compound	space group	theory	result
Cu2AuSn	Ama2	r2SCAN	free-carrier plasma energy without interband screening 6.49 eV; minimum Drude plasma frequency over polarization directions 6.22 eV; lowest bulk plasmon energy 13.20 eV; −ε1/ε2 at 633 nm 0.61; percentage of solar radiation absorbed by an opaque slab 29 %; luminous transmittance of a 10 nm thick film 22 %
orthorhombic PtZnSi	Pnma	r2SCAN	plasma energy 4.53 eV; root-mean-square Fermi velocity 7.47 ×10⁵ m/s; ρ0λ product 19.0 ×10⁻¹⁶ Ω m²; minimum unscreened plasma frequency 4.02 eV; plasma frequency along the direction where it is highest 5.06 eV; figure of merit ρλ along the optimal transport axis 15.5 ×10⁻¹⁶ Ω m²
orthorhombic Y6Co2In	Immm	r2SCAN	yttrium 4d occupation number per atom 2.0; mean energy of the filled yttrium 4d states measured from the Fermi level -1.44 eV; cobalt 3d occupation number per atom 7.9; mean energy of the filled cobalt 3d states measured from the Fermi level -1.93 eV; indium 5s occupation number per atom 1.2; mean energy of the filled indium 5s states measured from the Fermi level -5.69 eV
rhombohedral Mg2In3CrS8	R-3m	r2SCAN	C11 125 GPa; C12 56.3 GPa; C13 46.2 GPa; C33 130 GPa; C44 26.2 GPa; C14 11.6 GPa